Crystal; Symmetry; System; Method; Result
MgGa2Te4; I-42m; (101) surface, 5.4 Å film; HISS; theoretical minimum direct band gap 2.253 eV
purple plague (Al2Au); -; (311)-oriented surface, t_film = 9.1 Å; r2SCAN; DOS within ~0.2 eV of EF 0.458 states/eV per atom
CHf4N4Ti; I4/m; arsenic-on-nitrogen substitution, on 1 of 16 sublattice sites; PBEsol; DOS within ~0.4 eV of EF 0.318 states/eV per atom
Ni5Pd3; R-3m; -; rMS-RPBEl; "DOS within ~0.4 eV of EF 0.853 states/eV per atom; spin polarisation near the Fermi level -55.62 %; maximum local spin moment 0.951 Bohr magnetons"